DFT results

O vacancy near the interface of a-Al2O3 on In2O3(001) in the bixbyite (Ia-3) structure, 2.5 Å into bixbyite In2O3 from interface 2, site bonded to 4 In by hybrid DFT (HSE06) (remark: one site in one model; shallow levels aren't counted) → stable charge state across the band gap of bixbyite In2O3 2 e
amorphous gallium zinc oxide with an atomic Ga:Zn ratio of 2:1, O atom (bonded to 3 Ga and 1 Zn; to 2 Ga and 1 Zn without the defect; 3.88 Å from the defect) at interstitial H (charge -1; as a hydroxyl; nearest metals Ga at 2.5 Å, Ga at 2.7 Å, Ga at 3.1 Å, Ga at 3.3 Å and Ga at 3.3 Å) by HSE06 on r2SCAN geometries (remark: such values missed their lab check; a learned potential made the glass; metals trap two of the electrons; includes a lasting rearrangement of the glass; the sign means little, as η is near 1) → ¹⁷O quadrupole coupling constant (C_Q) -3.19 MHz
monoclinic HfO2 (P21/c), C on O's site next to Zr on Hf's site, charge +3, spin 1/2, on the O site with 3 Hf at a mean 2.08 Å, about C1 symmetry by hybrid DFT (HSE06) → N↑ − N↓ summed over all C atoms 0.55 electrons, N↑ − N↓ summed over all Hf atoms 0.16 electrons, N↑ − N↓ summed over all O atoms 0.29 electrons, N↑ − N↓ summed over all Zr atoms 0.01 electrons
amorphous In2O3, O atom (bonded to 3 In; 2.21 Å from the defect) at an O vacancy holding two H (charge +2; as one H on metal and a hydroxyl; the missing O was bonded to 3 In; nearest metals In at 2.2 Å, In at 2.3 Å, In at 2.4 Å, In at 3.2 Å and In at 3.2 Å) by DFT (r2SCAN) (remark: such values missed their lab check; a learned potential made the glass) → ¹⁷O quadrupole coupling constant (C_Q) 5.18 MHz, quadrupolar asymmetry parameter η_Q 0.70
OH/H-terminated Si(100)-(2×1) (one of each per dimer, all OH on the same side of the dimer row), reaction O-H* + AlMe2(OiPr) → O-AlMe(OiPr)* + CH4 (first ligand exchange), cell area 1.18 nm² by transition-state theory on HSE06-D3(BJ)//r2SCAN+rVV10 with a ωB97M-V cluster correction (remark: r2SCAN+rVV10 missed its lab check on barriers) → log10(k_f/s⁻¹) at 100 °C starting from the adsorbed pre-reaction complex 1.3, log10(k_f/s⁻¹) at 200 °C starting from the adsorbed pre-reaction complex 3.6, log10(k_f/s⁻¹) at 300 °C starting from the adsorbed pre-reaction complex 5.2, log10(k_f/s⁻¹) at 400 °C starting from the adsorbed pre-reaction complex 6.2
clean (0001) surface of ruthenium, gain peak (mostly the antisymmetric N-C stretch of CH3 bonded to N) in the infrared difference spectrum (after less before, reacting groups only, field normal to the surface, 20 cm-1 line width) of the step Ti(NMe2)4 → Ti(NMe2)3* + NMe2*, 1.0 nm² surface cell by r2SCAN+rVV10 (remark: not checked against measurements; the product may have lower forms) → integrated absorption intensity A gained per cell, as for one IR line of equal height 1.4 km/mol
monoclinic gallium oxide, complex formed by a substitutional fluorine impurity at the oxygen site and a substitutional lithium impurity at the gallium site, spin-1/2 center with net charge 0 and roughly C1 symmetry, on the gallium site surrounded by 4 O at 1.84 Å on average and the oxygen site surrounded by 3 Ga at 1.91 Å on average by r2SCAN on HSE06 geometries → N↑ − N↓ summed over all F atoms 0.00 electrons, N↑ − N↓ summed over all Ga atoms -0.02 electrons, N↑ − N↓ summed over all Li atoms 0.00 electrons, N↑ − N↓ summed over all O atoms 1.03 electrons
a-In–Ga–Zn–O with cation ratio In:Ga:Zn = 2:1:2, O atom (bonded to 2 In and 2 Zn; 3.15 Å from the defect) at an O vacancy with one H 2.3 Å away (charge -1; as H on metal; the missing O was bonded to 2 In and 1 Zn; the metals nearest to the vacant site are In at 1.6 Å, In at 1.8 Å, Zn at 2.3 Å, Zn at 2.8 Å and Zn at 3.3 Å) by DFT (r2SCAN) (remark: such values missed their lab check; a learned potential made the glass; metals trap two of the electrons, and in HSE06 such forms are almost never as stable as charge +1) → ¹⁷O quadrupole coupling constant (C_Q) 4.21 MHz, quadrupolar asymmetry parameter η_Q 0.55
substitutional O on the C site with added H near the SiO2/4H-SiC{0001} interface, d = 4.2 Å into 4H-SiC, interface 1: SiO2/Si-face 4H-SiC(0001) by hybrid DFT (HSE06) (remark: one site in one model) → net magnetic moment (spin only) in charge state +3 0.00 μB
GaAs (gallium arsenide) (F-43m), N_As substitutional defect at a 90° Shockley partial with As core, Burgers vector 1/6⟨112⟩, line along ⟨110⟩, glide plane (111), core structure: glide set, with the double-period reconstruction, one defect per 16.0 Å of line by DFT (r2SCAN) (remark: this method missed its lab check in Si) → E_b to the dislocation (q = 0, E_b > 0 attractive) 0.89 eV
Al (aluminum) (Fm-3m), kink in the close-packed type-B ledge, whose riser is a triangular microfacet, on the (111) surface, Al atom with coordination number 8 (cutoff 3.41 Å) on the unreconstructed (9 11 5) vicinal surface, kink spacing 7.1 Å, terrace width 8.2 Å by DFT-PBEsol → displacement Δz from the ideal bulk site along the outward normal of the vicinal surface 0.00 angstrom, average bond length change relative to bulk -0.3 %
Mo2C (dimolybdenum carbide) (Pbcn), sulfur trapped by the molybdenum vacancy by PBEsol on rescaled r2SCAN geometries (remark: not checked against measurements; the lowest interstitial has a host atom off its site, which may take a high barrier to reach; in the undisturbed crystal it would dissolve less, bind to vacancies more strongly and perhaps move faster) → log10 of the vacancy-to-host-atom ratio at which half of the sulfur is trapped at 100 °C -41.9, log10 of the vacancy-to-host-atom ratio at which half of the sulfur is trapped at 400 °C -23.3, log10 of the vacancy-to-host-atom ratio at which half of the sulfur is trapped at 800 °C -14.7
polar orthorhombic (Pca21) ZrO2 with Y on 6.25% of the cation sites and V on 6.25% of the cation sites, stress-free, one quasi-random Zr28Y2V2O64 cell, uniform polarization reversal through the tetragonal structure by DFT (LDA) (remark: the same calculation in r2SCAN+rVV10 missed its lab check; probably an upper bound; real films switch at far lower fields) → homogeneous-switching coercive field from the path's steepest slope, forward 12.2 MV/cm, intrinsic E_c from the steepest slope of the path (backward) 11.7 MV/cm
the reaction SiH(CH3)3* → Si(CH3)3* + H* on Mo(110) precovered with 10.7 O per nm², 1.12 nm² cell by harmonic transition-state theory on RPBE//rev-vdW-DF2 (remark: the layer has a lower arrangement that the search missed; the barrier may be too high, as the path starts above the reactants' lowest state; the saddle has no imaginary mode on a rigid slab; any barrier to entering the layer is left out; may be too fast, as any rise to the separated fragments isn't counted) → decadic logarithm of the reactive sticking coefficient at 300 °C in the absence of blocking by the layer -15.0
m-Hf0.5Zr0.5O2 (010) slab in vacuum (P21/c, 6 cation layers), layer-by-layer Hf/Zr alternation, 2 O per surface exchanged for F (2 F per O) in a 27 Å² cell by r2SCAN+rVV10 (remark: the same calculation in HSE06 missed its lab check; the k-mesh can miss a band edge) → depth of the bulk valence band maximum below the higher of the two surface vacuum levels 9.04 eV, ionisation energy from the bulk band edge (face with the lower vacuum level) 8.22 eV
amorphous indium gallium oxide with an atomic In:Ga ratio of 3:1, O atom (of a hydroxyl; neighbours Ga at 1.88 Å (which has 5 O), In at 2.16 Å (6 O), In at 2.63 Å (6 O); H at 0.991 Å; 0.99 Å from the defect) at interstitial H (charge -1; as a hydroxyl; nearest metals Ga at 2.3 Å, Ga at 2.4 Å, In at 2.8 Å, In at 3.0 Å and In at 3.1 Å) by r2SCAN ΔSCF (remark: a learned potential made the glass; it may ionize in a larger cell; metals trap two of the electrons, and in HSE06 such forms are almost never as stable as charge +1; without the cell's charged background, about 0.2 eV higher per unit of positive charge) → ΔE_B(O 1s) with respect to the pristine-film O average 1.02 eV
elementary step SiCl4* → SiCl3* + Cl* on the Si-terminated (10-12) surface of NbSi2 at a preadsorbed Si coverage of 13.7 nm⁻², supercell area of 1.53 nm² by harmonic transition-state theory on rev-vdW-DF2 (remark: this method missed its lab check on clean surfaces' barriers; the layer has a lower arrangement that the search missed; may be too fast, as any rise to the separated fragments isn't counted) → base-10 logarithm of the forward reaction rate constant in s⁻¹ at 200 °C 8.4, base-10 logarithm of the forward reaction rate constant in s⁻¹ at 300 °C 9.1, base-10 logarithm of the forward reaction rate constant in s⁻¹ at 400 °C 9.5, log10 of the fraction of gas-phase collisions with the surface that lead to reaction at 300 °C -3.0
protolysis of Ru(Et)Cp(CO)2 with PH3 in the gas phase, yielding Ru(C2H5)(PH2)(CO)2 + CpH by ωB97X-D3(BJ) → ΔS_rxn at 298 K and 1 bar 31.2 J/(mol K), zero-point energy correction to the reaction enthalpy 2.9 kJ/mol
the reaction CCHCHCHCO* → CCHCHCHC* + O* on Ir(100) by harmonic transition-state theory on RPBE//rev-vdW-DF2 → base-10 logarithm of the forward reaction rate constant in s⁻¹ at 200 °C 5.1, base-10 logarithm of the forward reaction rate constant in s⁻¹ at 300 °C 6.4, base-10 logarithm of the forward reaction rate constant in s⁻¹ at 400 °C 7.4, log10 k_b (s⁻¹ per site, unit coverages) at 300 °C 8.1
aqueous cleavage of the Si-C bond of SiF3-CH2OH (a cluster model of a low-k film, as made or after a plasma) by HF, 1 M etchant, 3 more waters treated explicitly, associative channel by PBE0-D3(BJ)/SMD//B3LYP-D4 (remark: this method missed its lab check) → maximum Gibbs energy rise from the reactants or any minimum to a later transition state at 25 °C 120.6 kJ/mol, log10 of the Eyring rate constant per bond (s⁻¹) at 25 °C and 1 M etchant -8.3
TiN (titanium nitride) (Fm-3m), ordered alloy with S substituting for 1 of 8 N atoms, neutral Ti8N7S cell of symmetry Fm-3m, in tension along [100], other stresses relaxed by DFT (r2SCAN) → volumetric strain at a tensile strain of 15% 10.0 %, volumetric strain at a tensile strain of 17.5% 11.8 %, volumetric strain at a tensile strain of 20% 13.5 %
S-segregated Ru(0001)/α-quartz SiO2(0001) coincidence interface, O-terminated, A = 0.82 nm² per solute, coincidence lattice of 13:4 surface meshes, azimuthal rotation 13.9°, SiO2 strained by -0.9% and -0.9% by DFT (r2SCAN) (remark: not checked against measurements; an idealized interface, with no sites tried inside the SiO2; the fracture surfaces are metastable; the bare oxygen-rich face may have a lower form) → solute segregation energy to the free Ru fracture surface relative to a substitutional site in bulk Ru (negative if bound) -4.79 eV
clean Ge(100)-p(2×2) with buckled dimers, one impact of a neutral 50 eV Ar atom, normal incidence, aimed at a point 0.1 Å from the middle of the widest gap between the top atoms, trajectory passing 1.88 Å from a Ge atom 1.6 Å below the top and 0.26 Å from a Ge atom 3.0 Å below the top, slab at 0 K, depth measured down from the host's highest atom, negative above it by r2SCAN molecular dynamics (remark: one trajectory, not a mean) → change in potential energy ΔU at t = 28.4 fs 33.24 eV, change in potential energy ΔU at t = 58.1 fs 8.54 eV, change in potential energy ΔU at t = 84.4 fs 21.10 eV, change in potential energy ΔU at t = 122.5 fs 15.37 eV, change in potential energy ΔU at t = 147.9 fs 15.23 eV, change in potential energy ΔU at t = 188.5 fs 13.33 eV
rutile germanium dioxide (P42/mnm), substitutional technetium impurity at the germanium site, charge +2, spin 1/2, about D2h symmetry, nucleus: Tc with 6 O at 1.88 Å, part of the defect and with the most spin by PBEsol on HSE06 geometries (remark: not checked against measurements; the sign means little, as η is near 1) → quadrupole coupling constant C_Q of ⁹⁹Tc -33.8 MHz
4H-silicon carbide, substitutional mercury impurity at the silicon site, 4H polytype, charge +1, spin 3/2, on the hexagonal site of Si, about C3v symmetry, nucleus: C with 4 Si at 1.88 to 1.89 Å, 2.87 Å from the atom with the most spin, mean of 6 alike by PBEsol on HSE06 geometries → carbon-13 contact hyperfine coupling 2.96 MHz, dipolar part of the ¹³C hyperfine interaction, (A∥ − A_iso)/2 2.11 MHz, N↑ − N↓ in the atom's Voronoi cell 0.061 electrons
amorphous indium gallium oxide with an atomic In:Ga ratio of 1:2, O atom (bonded to 1 In and 2 Ga; to 1 In and 3 Ga without the defect; 3.05 Å from the defect) at an O vacancy (charge +2; the missing O was bonded to 2 In and 1 Ga; nearest metals In at 2.2 Å, In at 2.3 Å, Ga at 2.8 Å, Ga at 3.3 Å and Ga at 3.5 Å) by HSE06 on r2SCAN geometries (remark: such values missed their lab check; a learned potential made the glass; includes a lasting rearrangement of the glass) → ¹⁷O quadrupole coupling constant (C_Q) 4.60 MHz
zincite (zinc oxide), substitutional lead impurity at the zinc site, charge +1, spin 1/2, about C3v symmetry, nucleus: Zn with 4 O at 1.95 to 2.00 Å, 3.32 Å from the atom with the most spin, mean of 3 alike by DD-PBE0 on HSE06 geometries (remark: the isotropic part lacks core polarization) → ⁶⁷Zn Fermi contact parameter a -2.07 MHz, axial hyperfine parameter b(⁶⁷Zn) (where A∥ = a + 2b) 0.23 MHz
HfO2/SiO2/Si0.75Ge0.25(001) (channel strained to Si), added S atom (bonded to 1 Si at 2.03 Å; 1.8 Å into the amorphous SiO2 from the Si0.75Ge0.25/SiO2 interface at the channel's lower face) at a Si dangling bond (backed by two Ge and one O) with added S (charge -1; 0.9 Å into the amorphous SiO2 from the Si0.75Ge0.25/SiO2 interface at the channel's lower face) in a stack by r2SCAN ΔSCF on HSE06 geometries (remark: atoms' shifts narrowly missed their lab check; one small model of the interface; the alloy is an ordered stand-in) → S 2p3/2 BE referenced to the Si0.75Ge0.25 VBM (calibrated to a single experimental peak) 160.01 eV
bare MgO(100), ordered monolayer of the amine C12H27N (R-NH2 → RNH2*, R = dodecyl), 4.55 molecules per nm², 2 per cell by r2SCAN+rVV10 on rev-vdW-DF2 geometries (remark: not checked against measurements) → monolayer formation energy per molecule from the uncoated substrate and the vapor (negative values favorable) -1.67 eV
clean (111) surface of platinum, surface Pt atom (bonded to 9 Pt, and to Zn of the adsorbate; level with the adsorbate-free surface's top heavy atom; one of 3 alike) beside the adsorbed product of the step ZnEt2 → ZnEt* + Et*, adsorbed at a surface density of 0.94 × 10¹⁴ per cm² by PBEsol ΔSCF on r2SCAN+rVV10 geometries (remark: its lab check passed, but had no case like this; the program warned about the relaxation's electronic state; the product may have lower forms) → Pt 4f7/2 core-level binding energy relative to E_F (calibrated against one experimental peak) 70.85 eV, binding energy offset of the platinum 4f7/2 photoemission peak from the substrate's own peak -0.21 eV
B diffusion along the coincidence interface of W(001) with TiN(001), surface cell ratio 8:9, misorientation 45°, ε1 = -0.2% and ε2 = -0.2% in TiN by DFT (r2SCAN) (remark: this method missed its lab check; an idealized interface) → solute segregation energy from the preferred site in bulk tungsten (negative for binding) -4.18 eV
the reactant complex of the gas-phase reaction Mo(cyclo[CH2CHCHCHCHCHCH])(CO)2 + Si(OH)(NH2)3 → MoH(cyclo[CH2CHCHCHCHCHCH])(OSi(NH2)3)(CO)2, singlet; second reactant: a molecular model of a silanol on nitride; surface modeled: silicon nitride by r2SCAN-D4//ωB97X-D3(BJ) (remark: not checked against measurements) → relative enthalpy ΔH at 298 K (isolated reactants taken as zero) -138.5 kJ/mol